{"compound": "bare amorphous InGaZnO4 substrate", "system": "surface O atom (bonded to 2 Ga, and to Zn of the adsorbate; 0.4 Å below the adsorbate-free surface's top heavy atom) beside intact adsorbed ZnEt2, surface coverage 0.86 nm⁻²", "method": "r2SCAN+rVV10", "remark": "one small patch, and a learned potential made the glass; at best metastable, as a reacted form is lower", "minimum O–Ga bond length [Å]": 1.87, "length of the longest oxygen–gallium bond [Å]": 1.88, "surface–adsorbate O–Zn bond length [Å]": 2.08}
{"compound": "CH3CH(ads) → CH3C(ads) + H(ads) on the Ru(0001) surface", "method": "r2SCAN+rVV10//rev-vdW-DF2", "remark": "not checked against measurements", "ΔE_rxn (species adsorbed separately) [eV]": -0.79}
{"compound": "solid Cu(C7H10)(tfac) (C7H10 has SMILES C=C(C)C#CCC)", "system": "molecular crystal, space group P-1, 2 formula units per primitive cell", "method": "PBE0-D4//rev-vdW-DF2", "remark": "the same calculation in rev-vdW-DF2 missed its lab check on differences between like compounds", "magnitude of the static lattice energy (vibrations neglected) [kJ/mol]": 109.3, "ΔH_subl at T = 298 K [kJ/mol]": 104.7, "DFT-D4 dispersion term in the electronic sublimation energy [kJ/mol]": 113.7}
{"compound": "C2H2 adsorbed on the Si-terminated NbSi2(10-12) surface", "method": "RPBE//rev-vdW-DF2", "remark": "the same calculation in rev-vdW-DF2 missed its lab check", "ΔE_ads (negative for stable adsorption) [eV]": -2.07, "formation energy with CH4(g) and H2(g) as reference states [eV]": 2.46}
{"compound": "gaseous Al(OH)3⁺", "system": "doublet, cation of: trihydroxoaluminium", "method": "ωB97X-D3(BJ)", "smallest aluminum–oxygen internuclear separation (central atom to ligand) [Å]": 1.617, "max. central atom-ligand distance d(Al-O) [Å]": 1.735, "O-Al-O bond angle (min.) [°]": 82, "maximum O-Al-O angle [°]": 143}
{"compound": "pyridine adsorbed on hydroxylated β-Ga2O3(010), with 5.8 terminal OH and 5.8 bridging OH per nm²", "system": "molecularly adsorbed at 0.73 per nm²", "method": "ωB97M-V//r2SCAN+rVV10", "remark": "not checked against measurements", "binding energy to the surface (negative if bound) [eV]": -1.39}
{"compound": "B2 ruthenium aluminide", "system": "Fe-on-Ru substitution (FeRu)", "method": "RPBE", "remark": "not checked against measurements", "relaxation volume [Å³]": -0.5, "local magnetic moment on the solute atom [Bohr magnetons]": 2.4, "defect-induced magnetic moment change ΔM [Bohr magnetons]": 2.2, "dE_f/dε for biaxial strain in the (001) plane, tension positive [meV/%]": 6, "strain derivative of the defect formation energy under uniaxial tension along [100] [meV/%]": 2}
{"compound": "β-Si3N4(0001) covered with NH2 (6.0 nm⁻²) and NH (6.0 nm⁻²)", "system": "band of the N-H stretch of hydrogen-bonded NH2 bonded to two Si (the lower in wavenumber of 2 such; one mode per cell) at the reacting site before the step N-MoF5* + N2H4 → N-MoF4(NHNH2)* + HF (earlier: MoF6 binds at N-H and loses F as HF; one surface proton had also moved), 1.5 nm² per periodic cell", "method": "PBEsol", "remark": "not checked against measurements", "absolute IR intensity A per cell (E-field perpendicular to the surface) [km/mol]": 5.7}
{"compound": "gas-phase reaction Zn(NMe2)(OH) → Zn(NMe2) + OH", "method": "a collision-limit estimate on PBE0-D3(BJ)", "remark": "not checked against measurements", "log₁₀ of the upper-bound high-pressure-limit rate coefficient in s⁻¹ at 200 °C": -26.6, "log₁₀ of the upper-bound high-pressure-limit rate coefficient in s⁻¹ at 300 °C": -18.8, "log₁₀ of the upper-bound high-pressure-limit rate coefficient in s⁻¹ at 400 °C": -13.4}
{"compound": "niobium", "space_group": "Im-3m", "system": "at the r2SCAN equilibrium geometry", "method": "r2SCAN + Boltzmann transport with a constant mean free path", "remark": "this method missed its lab check", "weak-field ordinary Hall coefficient at 295 K [×10⁻¹⁰ m³/C]": 0.949}
{"compound": "acid hydrolysis of the Si–N bond in the silicon nitride cluster model Si(NH2)F2-NH2 by H3O⁺ in aqueous solution", "system": "microsolvated by 3 extra waters, 1 mol/L etchant, associative route", "method": "ωB97M-V/SMD//B3LYP-D4", "remark": "this method missed its lab check", "relative Gibbs energy of the pre-reactive complex (25 °C, separated reactants as zero) [kJ/mol]": 31.8, "ΔG(INT1, adduct) at 25 °C relative to separated reactants [kJ/mol]": -15.4, "Gibbs free energy of the second transition state (H transfer) relative to the separated reactants at 25 °C [kJ/mol]": -15.3, "Gibbs free energy change from the separated reactants to the second intermediate, an adduct, at 25 °C [kJ/mol]": -21.9, "ΔG(separated reactants → adduct IM3) at 25 °C [kJ/mol]": -22.9, "free energy ΔG of the fourth reaction intermediate referenced to infinitely separated reactants (adduct, 25 °C) [kJ/mol]": -69.8}
{"compound": "aqueous [Co(NH3)(OH)(H2O)4]⁺ ion", "system": "octahedral, S = 3/2", "method": "B3LYP-D4/C-PCM with 12 explicit outer waters", "remark": "a structure keeps a stray imaginary mode", "mean length of the Co–ammine bonds [Å]": 2.142, "mean Co–O(hydroxo) distance [Å]": 2.034, "mean cobalt–oxygen distance for inner-sphere water ligands [Å]": 2.199, "number of solute–outer water hydrogen bonds with the solute as donor": 10, "no. of H-bonds accepted from outer H₂O": 5}